Simulation summary

- InGaZnO4 (P2/m), Si on Ga's site next to a vacancy of In, Ga and Zn ordered in rows, charge -2, on the In site with 6 O at 2.15 to 2.21 Å: r2SCAN meta-GGA (remark: such values missed their lab check) O 1s initial-state CLS (binding-energy scale, perfect-crystal reference) of one atom at a distance of 3.1 Å from the defect centre -1.66 eV, O 1s initial-state CLS (binding-energy scale, perfect-crystal reference) of one atom at a distance of 3.3 Å from the defect centre -1.42 eV, O 1s initial-state CLS (binding-energy scale, perfect-crystal reference) of one atom at a distance of 4.1 Å from the defect centre -1.46 eV, O 1s initial-state CLS (binding-energy scale, perfect-crystal reference) of one atom at a distance of 4.3 Å from the defect centre -0.95 eV